DFT results

Crystal, Space group, Case, Theory, Remark, Result
Rh₃CoRu₄, P2/m, -, DFT-r2SCAN, -, density of states within about 0.4 eV of the Fermi energy 1.120 states/eV per atom; spin polarisation near the Fermi level -0.89 %; maximum local spin moment 1.807 Bohr magnetons; ΔE_mix vs. P2/m Rh₃Co₅ and P2/m Rh₃Ru₅ 53.63 meV/atom
TaPt₃Se₈, P3̄m1, -, HISS, -, density of states within about 0.4 eV of the Fermi energy 0.143 states/eV per atom
BaSrZnAl, R3m, -, v2-sregTM, -, density of states within about 0.4 eV of the Fermi energy 0.974 states/eV per atom
NbW6Mo, P4/mmm, -, HISS, -, density of states within about 0.4 eV of the Fermi energy 0.271 states/eV per atom
SrYZn₂Ga₂, P3̄m1, "point defect Ga(Zn)⁰, 24-atom cell", DFT-r2SCAN, -, density of states within about 0.4 eV of the Fermi energy 0.349 states/eV per atom
β-PdCu, -, "point defect Mg(Pd), 6.25% Mg", DFT-PBEsol, -, density of states within about 0.4 eV of the Fermi energy 0.671 states/eV per atom
LaNiSiN, P4/nmm, "point defect Si(Ni)⁰, 32-atom cell", DFT-HSE06, -, density of states within about 0.4 eV of the Fermi energy 0.258 states/eV per atom
Au₂Ag₂Ga, C2/c, -, v2-sregTM, -, density of states within about 0.4 eV of the Fermi energy 0.298 states/eV per atom
Nb₄ZnC₂P, P6̄m2, "point defect V(P)⁰, 32-atom cell", r2SCAN+SOC, -, density of states within about 0.4 eV of the Fermi energy 0.373 states/eV per atom
HfTaSe2Te2, P2/m, "Lu substituting for Hf, 1 in 4", DFT-PBEsol, -, density of states within about 0.4 eV of the Fermi energy 0.411 states/eV per atom
Zr2TaWC4, P2/m, -, mBEEF, -, density of states within about 0.4 eV of the Fermi energy 0.291 states/eV per atom
Hf₃FeCo₈, R3m, "point defect V(Hf)⁰ (next to 12 Co, 1 Fe and 3 Hf), 36-atom cell", DFT-r2SCAN, -, density of states within about 0.4 eV of the Fermi energy 0.876 states/eV per atom; spin polarisation near the Fermi level -51.91 %; net spin magnetization integrated over the cell 40.56 Bohr magnetons; maximum local spin moment 3.205 Bohr magnetons
Co₂NiPtB₄, Cm, -, rVV10, -, density of states within about 0.4 eV of the Fermi energy 0.440 states/eV per atom
RhPO₅, C2/c, -, vdW-DF-cx, -, density of states within about 0.4 eV of the Fermi energy 0.540 states/eV per atom; maximum local spin moment 0.001 Bohr magnetons
TiIrSi, P31m, -, DFT-HSE06, "doubtful: the average over energy may be far from the value at the Fermi level itself, and can even change the other way", density of states within about 0.4 eV of the Fermi energy 0.354 states/eV per atom
HfTiInAl, P4mm, "point defect Ti(Hf)⁰, 32-atom cell", DFT-HSE06, -, density of states within about 0.4 eV of the Fermi energy 0.542 states/eV per atom
FeGe, Pm-3m, -, DFT-HSE06, doubtful, density of states within about 0.4 eV of the Fermi energy 0.135 states/eV per atom
Y₂NiSi₃, P6/mmm, -, r2SCAN-L, -, density of states within about 0.4 eV of the Fermi energy 0.374 states/eV per atom
Zr₃Ti₄As₄, Immm, "point defect Ti(As)⁰ (9-fold site), 33-atom cell", DFT-HSE06, -, density of states within about 0.4 eV of the Fermi energy 0.490 states/eV per atom
ScAuGa, P31m, "point defect Ni(Au) (next to 6 Ga and 3 Sc), 1 in 9", DFT-PBEsol, -, density of states within about 0.4 eV of the Fermi energy 0.348 states/eV per atom
Ru2SnPb3, Fmm2, -, r2SCAN+rVV10, -, density of states within about 0.4 eV of the Fermi energy 0.743 states/eV per atom; ΔE_mix vs. I4/mcm RuSn₂ and I4/mcm RuPb₂ 13.45 meV/atom
SnPtS₂Te₂, Pm, "point defect Teᵢ⁰, 24-atom cell", rVV10, -, density of states within about 0.4 eV of the Fermi energy 0.394 states/eV per atom
Hf₅AlPb₂, I4/mcm, -, HSE03, -, density of states within about 0.4 eV of the Fermi energy 0.673 states/eV per atom
TiAu5Zn4, P4/mmm, -, DFT-r2SCAN, doubtful: two programs disagree under PBEsol, density of states within about 0.4 eV of the Fermi energy 0.346 states/eV per atom; maximum local spin moment 0.752 Bohr magnetons